First-principles data

HISS run on interstitial O in amorphous Ga-Zn oxide (Ga:Zn = 2:1), at a site where it rests at charge 0 as a peroxide ion, with O bonded to Ga at 1.95 Å, Zn at 2.03 Å, Ga at 2.03 Å, and O bonded to Ga at 1.99 Å, Zn at 2.22 Å, Fermi level at the conduction band minimum, against ½O2 (remark: a learned potential made the glass; not checked against measurements, and a related check on crystals missed; one site in one model) finished: defect formation energy E^f[X^q] for q = 0 = 1.47 eV
RPBE at r2SCAN's lattice run on cubic yttrium oxide in Ia-3, Si–Hf defect pair (SiY–HfY), charge 0, C1 symmetry, local vibrational mode: the highest of 3 (remark: its lab check passed, but had no case like this) finished: harmonic frequency = 736 1/cm